Simulation summary

N2H4(ads) → NH2NH(ads) + H(ads) on Mo(110) at a N(CH3)2 precoverage of 2.7 nm⁻², A = 1.12 nm² / rev-vdW-DF2 (remark: not checked against measurements) / reaction energy (each species adsorbed separately) -1.45 eV
MoP (space group P-6m2), vacancy-mediated migration of Hf, Mo-site substitutional–vacancy pair, vacancy also on the Mo site / RPBE on r²SCAN geometries (remark: the same calculation in r2SCAN missed its lab check; a structure wasn't relaxed in its final electronic state; a saddle isn't fully relaxed) / activation energy of diffusion at a fixed vacancy concentration 3.81 eV
TiSi2 (space group Fddd), randomly placed Zn atoms on Si sites, c = 11.9/100 per lattice site, or 18% relative to Si sites only / GGA-PBEsol / density of states at the Fermi level 0.58 states/(eV atom)
HfO2 (space group Pca21), Mg on Hf's site next to Si on Hf's site, charge -3, spin 1/2, about C1 symmetry / DD-PBE0 on HSE06 geometries (remark: the electron may be partly the host's own) / net spin on all the Hf atoms 0.04 electrons / net spin on all the Mg atoms 0.00 electrons / net spin on all the O atoms 0.35 electrons / net spin on all the Si atoms 0.60 electrons
supported Nb_4 cluster on bare θ-TaN(0001), Ta-terminated, no chemical reaction with the support / r²SCAN+rVV10 (remark: this method missed its lab check; the slab's magnetism may be an artefact) / energy of the heaped or upright form less the flat-lying form 1.31 eV
one Cl atom on free-standing monolayer h-BN with a six-atom hole (one ring) whose 6 rim atoms each carry one H, at the transition state for passing through / r²SCAN+rVV10 (remark: within the noise) / harmonic wavenumber of the guest with the sheet held still (3rd highest mode) 69 cm-1
H-Si(100) surface (2×1, 1 H on each dimer atom), etch step Br2(g) → Br (held as an anion, near the surface but with no covalent bond to it) + Br (on a further Si and a further Si), with the surface's Si-Si parted (the first reaction of Br2 near the Si-Si back bond of (*Si)2(*SiH)SiBr), in-plane cell area of 1.18 nm² / RPBE//r²SCAN+rVV10 (remark: r2SCAN+rVV10 missed its lab check on barriers; another bond may react more easily) / activation barrier (from the adsorbed state) 0.52 eV / transition-state energy (relative to the separated reactants) 0.63 eV / reverse barrier -0.09 eV / overall barrier (largest rise from any state to a later one) 0.71 eV
cobalt substituting for nickel at the Σ9 (221)[1-10] symmetric tilt grain boundary in CsCl-type NiAl, solute on the Ni site 2.8 Å away from the interface plane, boundary area of 0.74 nm² per solute atom / r²SCAN (remark: not checked against measurements) / segregation energy from a substitutional site in bulk NiAl (negative if bound) 0.18 eV
the gas-phase dissociative electron attachment e⁻ + WHEt5 → WHEt4⁻ (rearranged) + C2H5 / PBE0-D3(BJ)//ωB97X-D3(BJ) (remark: not checked against measurements; a ground state's spin is unsure) / thermochemical threshold energy at 0 K 0.86 eV
the reaction Al(C2H5)(Cp)* → Al(C2H5)* + (Cp)* on Al/Cu-terminated η2-CuAl(001) (axes b < c < a) / optB88-vdW//rev-vdW-DF2 (remark: this method puts whole depositions too far uphill) / reaction energy (each species adsorbed separately) -0.38 eV
P diffusion along the Σ9 (221)[1-10] STGB in fcc Rh / RPBE (remark: the same calculation in r2SCAN missed its lab check; may depend on the cell's width) / activation energy in the easiest direction minus the bulk's -1.21 eV / activation energy in the easiest direction minus the bulk's, plus the segregation energy -2.89 eV
β-Ga2O3 (space group C2/m), nearest-neighbor Li_Ga–Zr_Ga pair, charge +1, spin 1, on the Ga site with 4 O at a mean 1.84 Å and the Ga site with 6 O at a mean 2.00 Å, about C1 symmetry, nucleus: O with 1 Li at 1.95 Å and 2 Ga at 2.01 to 2.02 Å, with the most spin / PBEsol on HSE06 geometries / isotropic ¹⁷O hyperfine coupling a -12.2 MHz / axial ¹⁷O hyperfine coupling b (A∥ = a + 2b) -48.1 MHz / quadrupole coupling eQVzz/h of ¹⁷O -9.07 MHz / net spin on the atom (in its Voronoi cell) 0.691 electrons
W on Si's site near the interface of pseudomorphic Si0.75Ge0.25 on Si(001), depth 2.1 Å in Si0.75Ge0.25 from interface 1, 4 Si nearest neighbours / HISS (remark: one site in one model) / transition level above valence band of Si0.75Ge0.25 (0/-1) 1.11 eV
intermediate in the aqueous oxidation of the Si-H bond of SiH-H on an edge of a ten-atom cage cut from silicon and capped with H, as on a (100) face (a cluster model of silicon) by ClO⁻, 3 further explicit waters, etchant at 1 mol/L, multistep oxidation; at this point: adduct / ωB97M-V/SMD//B3LYP-D4 / Si-H Wiberg bond order (bond to the leaving group) 0.93 / intrinsic atomic orbital charge on the central Si 0.36 e / intrinsic atomic orbital charge on the leaving H -0.13 e / Si-O Wiberg bond order (new bond) 0.15
bare Ta(110), C atom (bonded to H, N and C, and to Ta of the surface; C-N 1.40 Å, C-C 1.43 Å, C-surface Ta 2.27 Å) of intact adsorbed pyridine, coverage 0.81 per nm² / PBEsol ΔSCF on r²SCAN+rVV10 geometries (remark: not checked against measurements) / core-level C 1s binding-energy shift (relative to C bonded to H, N and C in gaseous pyridine, after adding the adsorbate-free surface's work function) -1.24 eV
non-crystalline Ru54Si36N10, melt-and-quench method / GGA-PBEsol (remark: a learned potential made the glass) / density of states at the Fermi level 0.61 states/(eV atom)
a-InZnO (In:Zn = 1:2), Zn atom (neighbours O at 1.97, 1.97 and 1.97 Å; H at 1.73 Å; nearest metal In at 3.00 Å; 1.73 Å from the defect) at an O vacancy with two H 4.3 Å away (charge 0; as two H on metals; the missing O was bonded to 4 In; the metals nearest to the vacant site are In at 2.2 Å, In at 2.7 Å, In at 2.7 Å, In at 2.9 Å and Zn at 3.0 Å) / r²SCAN (remark: such values missed their lab check; a learned potential made the glass; includes a lasting rearrangement of the glass) / quadrupole coupling C_Q of ⁶⁷Zn 16.5 MHz / field-gradient asymmetry η 0.64
hydroxylated α-Al2O3(0001) slab carrying 15.3 bridging OH groups per square nanometer of surface, Cl atom (bonded to W; accepting 2 H bonds from O; one of 3 alike) of intact adsorbed WOCl4, adsorbed at a surface density of 0.73 × 10¹⁴ per cm² / PBEsol ΔSCF on r²SCAN+rVV10 geometries (remark: its lab check passed, but had no case like this; a bond of the surface opens; less sure, as electrons probably drifted into a level that the hole pulls down) / core-level Cl 2p3/2 binding energy (from the vacuum level of the adsorbate-free surface, calibrated to one measured line) 203.40 eV
CaF2 (space group Fm-3m), nearest-neighbor La_Ca–F_i pair, most stable geometry for each charge state / r²SCAN (remark: the supercell may bias an open shell's anisotropy; not checked against measurements) / slope of the formation energy with tensile biaxial strain in the (001) plane (charge +1, Fermi level at the valence band top, minimum over orientations) -139 meV/% / slope of the formation energy with tensile biaxial strain in the (001) plane (charge +1, Fermi level at the valence band top, maximum over orientations) -125 meV/% / slope of the formation energy with tensile strain under uniaxial stress along [110] (charge +1, Fermi level at the valence band top, minimum over orientations) -54 meV/% / slope of the formation energy with tensile strain under uniaxial stress along [110] (charge +1, Fermi level at the valence band top, maximum over orientations) -17 meV/%
reaction Co(tmeda)Cl2* → Co(CH3N(CH3)CH2CHN(CH3)CH3)Cl2* + H* on Si-terminated CoSi2(111) precovered with 8.1 Cl per nm², 1.49 nm² cell, tmeda: tetramethylethylenediamine / harmonic transition-state theory on r²SCAN+rVV10//rev-vdW-DF2 (remark: the same calculation in rev-vdW-DF2 missed its lab check on clean surfaces' barriers; the barrier may be far too high, as the path may not begin at the reactant's lowest pose; the surface itself rearranges; may be too fast, as any rise to the separated fragments isn't counted) / log10 of the reaction probability per collision from the gas (300 °C, if the layer doesn't block it) -18.5
α-cristobalite SiO2(101) surface with 4.9 single silanol groups per nm², band of the Si-O stretch of OH bonded to Hf and Si (one mode per cell) at the reacting site before the step Hf-O-H* + SiMe3(NMe2) → Hf-O-SiMe3* + HNMe2 (earlier: HfCl4 binds at O-H and loses Cl as HCl, then H2O replaces the grafted group's Cl with OH, releasing HCl (three times)), simulation cell of 1.6 nm² / r²SCAN+rVV10 (remark: such values missed their lab check in r2SCAN+rVV10) / harmonic wavenumber 851 cm-1 / harmonic wavenumber with D in place of H 859 cm-1
Fe adatom at a close-packed Pt(100) step / transition-state theory on PBEsol with r²SCAN+rVV10's prefactor (remark: the same calculation in r2SCAN+rVV10 missed its lab check on barriers) / rate per path of hopping on the terrace (25 °C) 9.9e-09 s⁻¹ / rate per path of hopping on the terrace (100 °C) 0.00014 s⁻¹ / rate per path of hopping on the terrace (250 °C) 8.0 s⁻¹ / rate per path of hopping on the terrace (400 °C) 3400 s⁻¹
single interstitial In atom in a-NbN, geometry-optimized from the largest cavities, site average / r²SCAN (remark: this method missed its lab check; a learned potential made the glass; other atoms move most in some hops; the glass settled further at some sites; single hops understate the barrier to diffusion) / barrier of the easiest single hop 1.96 eV
reaction AlH2(N(CH3)3)* → AlH2* + N(CH3)3* on Al-terminated D023-ZrAl3(110) / optB88-vdW//rev-vdW-DF2 (remark: this method puts whole depositions too far uphill) / reaction energy (each species adsorbed separately) 0.05 eV